Calculated properties

| Crystal | Symmetry | System | Method | Remark | low-frequency dielectric constant | measured |
|---|---|---|---|---|---|---|
| tin tungsten oxide (SnWO5) | Pmc21, #26 | +1% [001] uniaxial strain | PBEsol | - | 9 | - |
| AsLaO4 | I41/amd, #141 | external pressure of 16 GPa | LDA | - | 10 | - |
| alpha-quartz GeO2 | P3221 | +1.2% biaxial strain in the (0001) plane | PBE | - | 6 | unstrained GeO2 (phase not stated): static permittivity = 7.44 (in the basal plane, 298 K, infrared) |
| sodium thorium copper sulfide (NaThCuS3) | Cmcm, #63 | - | PBEsol | - | 15 | - |
| silver gallium aluminum oxide (Ag2GaAlO4) | P-3m1, #164 | - | PBEsol | - | 11 | - |
| wurtzite GaP | P63mc | +0.8% uniaxial strain along [11-20] | PBEsol | doubtful | 12 | unstrained GaP (zincblende, F-43m): static permittivity = 11.1 (300 K) |
| GaGeO7ScSi | P1, #1 | - | PBEsol | - | 11 | - |
| C2SiTi | P63mc, #186 | - | PBEsol | doubtful | 20 | - |